First-principles data

- CsRbAgCl4 [Cmcm]: r2SCAN+rVV10 mean net atomic charge of Cs from Bader analysis 0.86 e, mean net atomic charge of Rb from Bader analysis 0.88 e, mean net atomic charge of Ag from Bader analysis 0.83 e, mean net atomic charge of Cl from Bader analysis -0.64 e
- VIrGe [F-43m]: r²SCAN mean net atomic charge of V from Bader analysis 1.30 e, mean net atomic charge of Ir from Bader analysis -1.49 e, mean net atomic charge of Ge from Bader analysis 0.19 e
- EuYRh2B2N2 [P4mm]: r²SCAN mean net atomic charge of Eu from Bader analysis 1.57 e, mean net atomic charge of Y from Bader analysis 1.97 e, mean net atomic charge of Rh from Bader analysis -0.53 e, mean net atomic charge of B from Bader analysis 0.82 e, mean net atomic charge of N from Bader analysis -2.06 e
- Ac2OTe2 [Ibam]: r2SCAN+rVV10 mean net atomic charge of Ac from Bader analysis 2.04 e, mean net atomic charge of O from Bader analysis -1.46 e, mean net atomic charge of Te from Bader analysis -1.31 e
- SrS [Pm-3m]: r²SCAN mean net atomic charge of Sr from Bader analysis 1.51 e, mean net atomic charge of S from Bader analysis -1.51 e
- CrMn6P4 [P-6m2]: r²SCAN mean net atomic charge of Cr from Bader analysis 0.99 e, mean net atomic charge of Mn from Bader analysis 0.59 e, mean net atomic charge of P from Bader analysis -1.14 e
- C12H10CrO6 [P21]: r2SCAN+rVV10 mean net atomic charge of Cr from Bader analysis 1.18 e, mean net atomic charge of H from Bader analysis 0.09 e, mean net atomic charge of C from Bader analysis 0.42 e, mean net atomic charge of O from Bader analysis -1.19 e
- Ti(TeO3)2 [P21/c]: r²SCAN mean net atomic charge of Ti from Bader analysis 2.41 e, mean net atomic charge of Te from Bader analysis 2.42 e, mean net atomic charge of O from Bader analysis -1.21 e
- Co3(P2O7)2 [P-1]: r2SCAN+U mean net atomic charge of Co from Bader analysis 1.71 e, mean net atomic charge of P from Bader analysis 3.88 e, mean net atomic charge of O from Bader analysis -1.48 e
- InHfIrO6 [P42nm]: r²SCAN mean net atomic charge of In from Bader analysis 2.01 e, mean net atomic charge of Hf from Bader analysis 2.74 e, mean net atomic charge of Ir from Bader analysis 2.13 e, mean net atomic charge of O from Bader analysis -1.15 e
- Dy2CoSi2 [C2/m]: r²SCAN mean net atomic charge of Dy from Bader analysis 1.42 e, mean net atomic charge of Co from Bader analysis -0.64 e, mean net atomic charge of Si from Bader analysis -1.10 e
- Ca2Pt4SnSi3 [P-4m2]: r²SCAN mean net atomic charge of Ca from Bader analysis 1.45 e, mean net atomic charge of Pt from Bader analysis -1.48 e, mean net atomic charge of Sn from Bader analysis 0.69 e, mean net atomic charge of Si from Bader analysis 0.78 e